DFT results

Calculations on tetragonal CaBi(AsO4)2 (No. 82) with r²SCAN yield a mean atomic volume of 12.0 Å3/atom.

With r²SCAN, we obtain for Ag2CuInF6 (P21/c) a mean atomic volume of 13.8 Å3/atom.

With r2SCAN+rVV10, we obtain for orthorhombic BiSc3Te2 (No. 71) a mean atomic volume of 25.7 Å3/atom.

Calculations on orthorhombic AuCrGeSe3 (No. 63) with r²SCAN yield a mean atomic volume of 21.6 Å3/atom.

Calculations on monoclinic Ca2Mg3H10 (No. 12) with r²SCAN yield a mean atomic volume of 10.5 Å3/atom.

Calculations on rhombohedral HgMnSe2 (No. 166) with r2SCAN+rVV10 yield a mean atomic volume of 23.0 Å3/atom.

With r2SCAN+U+rVV10, we obtain for tetragonal MoO(AsO4) (No. 85) a mean atomic volume of 11.9 Å3/atom.

Calculations on monoclinic TiPt2Cu2 (No. 12) with r²SCAN yield a mean atomic volume of 13.8 Å3/atom.

Calculations on rhombohedral Ba2Mn2PuN6 (No. 166) with r²SCAN yield a mean atomic volume of 16.0 Å3/atom.

With r²SCAN, we obtain for monoclinic NpPu2As2N2 (No. 12) a mean atomic volume of 19.7 Å3/atom.

Calculations on LiNpCu2P2 (P-3m1) with r²SCAN yield a mean atomic volume of 15.3 Å3/atom.

With r²SCAN, we obtain for orthorhombic CoGa2Al6 (No. 71) a mean atomic volume of 16.9 Å3/atom.